Simulation summary

According to r2SCAN, ZnAl2 (space group P-3m1) (-2% biaxial strain in the (0001) plane) has a density of states within about 0.2 eV of the Fermi level of 0.330 states/eV per atom, a mean Fermi velocity of 13.09 10⁵ m/s, an energy relative to the unstrained cell of 9.928 meV/atom and a mean in-plane stress, positive in tension of -5.030 GPa.

According to PBE, a 2D sheet of ordered ZrSe1.5Te0.5 has a mean distance to the nearest neighbour of 2.722 Å, a height between the outermost atoms of 3.603 Å, a lattice constant a of 3.755 Å, a lattice constant b of 6.510 Å and a mean distance from the Zr site to its 6 nearest neighbours of 2.779 Å.